Computed values

PBEsol on HSE06 geometries gives a Si dangling bond (backed by three C) with Sb in place of the Si (charge +1; spin moment 1 μB; 0.5 Å into the 4H-SiC from the interface at the Si face (0001) of 4H-SiC; nearest its centre are Sb at 0.0 Å, C at 2.1 Å and C at 2.1 Å) in a stack of SiO$_{2}$ on polar 4H-SiC surfaces (remark: atoms' shifts narrowly missed their lab check; one small model of the interface) an initial-state Si 2p binding-energy shift caused by the defect (one atom 3.2 Å from the defect's centre) of 0.40 eV, an initial-state Si 2p binding-energy shift caused by the defect (mean over 2 atoms 3.3 Å from the defect's centre, the 3rd highest in value of 3 sorts there) of 0.38 eV, an initial-state Si 2p binding-energy shift caused by the defect (mean over 2 atoms 3.3 Å from the defect's centre, the 2nd highest in value of 3 sorts there) of 0.50 eV, an initial-state Si 2p binding-energy shift caused by the defect (one atom 3.3 Å from the defect's centre, the highest in value of 3 sorts there) of 0.57 eV and an initial-state O 1s binding-energy shift caused by the defect (one atom 3.4 Å from the defect's centre) of 0.48 eV.
PBEsol on HSE06 geometries gives a Si vacancy with added 4 H (charge 0; 3.4 Å into the Si from the interface; nearest its centre are H at 1.1 Å, H at 1.2 Å and H at 1.2 Å) in a stack of SiO2 on Si(001) (model 3) (remark: atoms' shifts narrowly missed their lab check; one small model of the interface) an initial-state Si 2p binding-energy shift caused by the defect (mean over 2 atoms 4.0 Å from the defect's centre, the lower in value of 2 sorts there) of -0.09 eV, an initial-state Si 2p binding-energy shift caused by the defect (one atom 4.0 Å from the defect's centre, the higher in value of 2 sorts there) of -0.04 eV, an initial-state Si 2p binding-energy shift caused by the defect (mean over 3 atoms 4.1 Å from the defect's centre) of -0.06 eV, an initial-state O 1s binding-energy shift caused by the defect (one atom 4.2 Å from the defect's centre) of -0.01 eV, an initial-state Si 2p binding-energy shift caused by the defect (one atom 4.3 Å from the defect's centre, the lower in value of 2 sorts there) of -0.15 eV and an initial-state Si 2p binding-energy shift caused by the defect (one atom 4.3 Å from the defect's centre, the higher in value of 2 sorts there) of 0.02 eV.
PBEsol on HSE06 geometries predicts that an O vacancy (charge +2; 2.8 Å into the amorphous Si2N2O from the interface; nearest its centre are O at 2.1 Å, O at 2.2 Å and Si at 2.6 Å) in a stack of Si2N2O on Si(001) (remark: atoms' shifts narrowly missed their lab check; one small model of the interface) has an initial-state Si 2p binding-energy shift caused by the defect (one atom 3.4 Å from the defect's centre, the higher in value of 2 sorts there) of 0.73 eV and an initial-state N 1s binding-energy shift caused by the defect (one atom 3.4 Å from the defect's centre) of 0.59 eV.
PBEsol on HSE06 geometries predicts that an O vacancy (charge 0; 0.6 Å into the amorphous SiO2 from the interface; nearest its centre are Si at 1.3 Å, Hf at 2.1 Å and O at 2.4 Å) in a stack of monoclinic HfO2(001) on amorphous SiO2 (remark: atoms' shifts narrowly missed their lab check; one small model of the interface) has an initial-state Si 2p binding-energy shift caused by the defect (one atom 1.3 Å from the defect's centre) of -0.62 eV, an initial-state Hf 4f binding-energy shift caused by the defect (one atom 2.1 Å from the defect's centre) of 0.18 eV, an initial-state O 1s binding-energy shift caused by the defect (one atom 2.4 Å from the defect's centre) of -0.38 eV, an initial-state O 1s binding-energy shift caused by the defect (one atom 2.5 Å from the defect's centre) of 0.19 eV, an initial-state O 1s binding-energy shift caused by the defect (one atom 2.6 Å from the defect's centre) of 0.07 eV and an initial-state O 1s binding-energy shift caused by the defect (one atom 2.7 Å from the defect's centre, the 3rd highest in value of 3 sorts there) of -0.36 eV.